DFT results

* SiHMe3 adsorbed on hydroxylated bixbyite In2O3(111), with 3.4 bridging OH per nm², coverage 0.56 per nm², intact: r2SCAN+rVV10 (remark: at best metastable, as a reacted form is lower in r2SCAN+rVV10) shortest adsorbate-surface H(ads)···In(surf) contact (non-bonded) 2.77 Å, largest change in silicon-hydrogen bond length on adsorption 0.013 Å